At the DFT-PBEsol level, InScGaAl2N5 (Cm) shows a static permittivity of 10.9.
At the DFT-r2SCAN level, CsKGe2F6 (Pm) shows a static permittivity of 6.4.